Calculated properties

HgCd2SSe2(100) slab (space group No. 44), 6.4 Å film; HSE06@PBE; calculated lowest direct band-gap energy E_dir 1.996 eV
Pb4S3Se (space group R-3m), (10-10) surface, 3.7 Å film; revPBE (remark: doubtful: it includes the strain energy of another functional's geometry); surface energy 0.36 J/m2
NiMgO2(11-20) slab (space group No. 166), 6.0 Å film; DFT-PBE; maximum spin magnetic moment on a single atom 1.425 μ_B
cubic perovskite TiBaO3; PBE+U; calculated band gap E_g 2.22 eV [experimental value: band gap 3.41 eV (thermal gap from high-temperature equilibrium conductivity (above 600 C), conductivity minimum vs PO2)]
AlCu2Ti3(010) slab (space group No. 59), 4.2 Å film; DFT-r2SCAN; calculated band gap E_g 0.00 eV
MgO, (110) film, about 10 Å thick; DFT-r2SCAN; IP 4.85 eV
Al5P3As2, (100) film, about 8 Å thick ({110} on the underlying cubic axes), with Sb for the outermost As; DFT-PBEsol; calculated lowest direct band-gap energy E_dir 1.166 eV
NbMoCN (space group P3m1), neutral Nb vacancy, 36-atom cell; DFT-PBE; density of states N(E) averaged over approximately E_F ± 0.4 eV 0.302 states/eV per atom
V3TiO8 (space group No. 12), Bi substituting for vanadium (site 2 of 2), 1 in 9; DFT-PBE (remark: doubtful: it includes the strain energy of another functional's geometry); substitution energy E_sub 4.97 eV
Zn2Li3SbO6(010) slab (space group No. 12), 13.7 Å film; DFT-PBE; IP 5.62 eV
Al (space group No. 139); PET-OMAD-S (machine-learned potential); max. Γ phonon freq. (computed cell) 310.2 1/cm
Ti2O3(0001) slab (space group No. 167), 11.5 Å film; DFT (LDA); average nearest-neighbour interatomic distance 1.926 Å; slab thickness between the outermost nuclei 10.19 Å; shortest interatomic distance 1.808 Å
LiMg2 (space group P63/mmc), (0001) surface, 7.6 Å film; r2SCAN+D3(BJ) (remark: doubtful: it includes the strain energy of another functional's geometry); surface energy 0.85 J/m2
Fe, (111) film, about 7 Å thick, with Ru for the outermost Fe; DFT-PBEsol; magnetic moment per atom 1.87 μ_B/atom
ZrHfSe4, 2D form; DFT-PBE (remark: doubtful: it includes the strain energy of another functional's geometry); formation energy -1.34 eV atom⁻¹
MgHg2ZnTe4 (space group I-4); PET-OMat-S (machine-learned potential); elastic stiffness c44 21.32 GPa; max. Γ phonon freq. (computed cell) 242.4 1/cm
BiSbS3 (space group Cm); PBE+D3(BJ); a-axis lattice constant 14.30 Å; unit cell dimension b 3.843 Å; cell parameter along the c axis 8.810 Å
Pb2SeS (space group No. 123); PET-OMAD-S (machine-learned potential); bulk modulus B_0 50 GPa
AlBN2, film with its surfaces parallel to the (11-20) planes, about 7 Å thick ({110} on the underlying cubic axes), with Sc for the outermost Al; DFT-PBEsol; average nearest-neighbour interatomic distance 1.614 Å; geometric thickness (center to center of the outermost atoms) 6.466 Å; substituent–host NN distance in the slab 1.989 Å
rhombohedral Bi (space group R-3m); DFT-PBE; a-axis lattice constant 4.579 Å; cell parameter along the c axis 12.13 Å; ρ_calc 9.451 g/cm³; average nearest-neighbour interatomic distance 3.106 Å; shortest interatomic distance 3.106 Å [experimental value: a = 4.546, c = 11.862 Å (α, 298 K, hexagonal cell, average of several determinations), density 9.8 g/cm³ (native bismuth)]
In2TeSe(110) slab (space group No. 123), 15.3 Å film; DFT-PBE; average nearest-neighbour interatomic distance 2.962 Å; slab thickness between the outermost nuclei 12.85 Å; shortest interatomic distance 2.805 Å
C40 WSi2(0001) slab, 8.9 Å film; DFT-PBE; average nearest-neighbour interatomic distance 2.499 Å; slab thickness between the outermost nuclei 6.788 Å; shortest interatomic distance 2.439 Å
Sc3BiSe2Te2S2, 2D form; PBE+SOC (remark: doubtful: it includes the strain energy of another functional's geometry); mixing energy relative to isostructural BiSc3Se2Te4 and BiSc3Se2S4 sheets 14.63 meV per atom
Ni4CoFe5 (space group No. 10); MACE-MPA-0 (machine-learned potential); isotropic shear modulus μ (Hill approximation) 73.81 GPa; Young's modulus E in the Hill approximation 193.2 GPa